With DFT-LDA, we obtain for neutral V_Mo (site 1 of 4) in Mo₄S₃Se₃Te₂ (Cm) (24-atom cell, from the pure elements) (remark: doubtful: it includes the strain energy of another functional's geometry) a defect formation energy of 5.6 eV. With GGA-PBEsol, we obtain for TiS₃ (P2₁/m) a calculated gap between the highest occupied and lowest unoccupied levels of 0.172 eV. Calculations on Br substituting for Se in a sheet of Pd2Te2SeS (1 in 4) with optPBE-vdW (remark: doubtful: it includes the strain energy of another functional's geometry) yield an energy of substitution of -0.2 eV. With r²SCAN+SOC, we obtain for Hg_In in Y₅Ag₂In (I4/mcm) (1 in 4) a DOS within ~0.4 eV of EF of 1.118 states/eV per atom. With r²SCAN, we obtain for neutral V_Ge (site 1 of 2) in GeSiC₃ (Cm) (50-atom cell, from the pure elements) a defect formation energy of -1.1 eV. Calculations on Pd_Pt (next to 8 Fe and 4 Pt) in Fe₅Pt₃ (Cmmm) (1 in 12) with GGA-PBEsol yield an energy of substitution of 0.3 eV. Calculations on SrPb2O2BrCl (P-1) with HSE (remark: doubtful: it includes the strain energy of another functional's geometry) yield an enthalpy of mixing ΔH_mix from the C2/m end members SrPb₂O₂Cl₂ and SrPb₂O₂Br₂ of 1.169 meV per atom. Calculations on the (010) facet of Ni₃AgSn₂Sb (Cm) (10.3 Å film) with GAM yield a WF of 4.3 eV. Calculations on VH4O2ICl (Cm) with GGA-PBEsol (remark: not the ground state) yield a ΔHf of -1.0 eV per atom. Calculations on MoRh₄Pt₄ (I4/mmm) with MS-B86bl (remark: doubtful: it includes the strain energy of another functional's geometry) yield a ΔHf of -0.2 eV per atom. Calculations on the (0001) facet of Au₂Cu₃ (R-3m) (14.3 Å film) with GGA-PBEsol yield a DOS within ~0.2 eV of EF of 0.321 states/eV per atom. Calculations on Cd4Hg4S5Te3 (Pm) with r²SCAN yield a unit-cell parameter a of 7.519 Å, a b-axis lattice constant of 4.350 Å and a c-axis lattice parameter of 14.48 Å. With HISS, we obtain for the (100) surface of CaAg2GaS4 (I-42m) (10.2 Å film) a DOS within ~0.2 eV of EF of 0.359 states/eV per atom. Calculations on the (111) facet of Ti₆Al₂C (Fm-3m) (9.4 Å film) with r²SCAN yield a DOS within ~0.2 eV of EF of 0.775 states/eV per atom, a spin polarization near EF of -21.99 % and a max. atomic spin moment ms of 0.805 μ_B. With HSE, we obtain for the (311) facet of L12 NbIr₃ (3.5 Å film) a DOS within ~0.2 eV of EF of 0.685 states/eV per atom. Calculations on the (10-10) facet of Sc₆Zr₂Ag (P-62m) (14.6 Å film) with r²SCAN yield a WF of 3.6 eV.